DFT results

At the HSE06 level, Mg on Hf's site next to a vacancy of O in monoclinic HfO2 (space group P21/c) (charge +1, spin 1/2, on the O site with 3 Hf at a mean 2.08 Å, about C1 symmetry, nucleus: O with 2 Hf at 2.00 to 2.10 Å and 1 Mg at 2.11 Å, 2.57 Å from the atom with the most spin) (remark: this charge is never the stable one) shows a net p-electron spin within the atom's projector augmented-wave sphere of 0.067 electrons.

According to HSE06, tin incorporated on the silicon sublattice in α-quartz silicon(IV) oxide (charge -1, spin 1/2, about C1 symmetry, nucleus: O with 1 Si at 1.58 Å and 1 Sn at 1.98 Å, 1.98 Å from the atom with the most spin) (remark: a lower, rearranged state exists) has a net p-electron spin within the atom's projector augmented-wave sphere of 0.028 electrons.